Calculated properties

At the r2SCAN+rVV10 level, the band of the antisymmetric C-H stretch of CH3 bonded to Si (4 modes per cell) at the reacting site after the step O-H* + SiMe2(NMe2)2 → O-SiMe2(NMe2)* + HNMe2 on α-cristobalite SiO2(101) with 4.9 single silanols per nm² (1.6 nm² cell) (remark: such values missed their lab check in r2SCAN+rVV10; the product may have lower forms) shows an intensity-weighted band center in the harmonic approximation of 3100 cm^-1, a fundamental frequency in the Morse oscillator model of 2973 cm^-1 and an ω_harm (D in place of H) of 2293 cm^-1.
According to HSE06 at r2SCAN's lattice, substitutional S adjacent to an interstitial O atom in diamond cubic Si (space group Fd-3m, cubic) (charge +1, C1 symmetry, local vibrational mode: the highest of 2, an asymmetric Si-O-Si stretch) has a harmonic vibrational frequency (64-site supercell, single k-point) of 1128 cm^-1.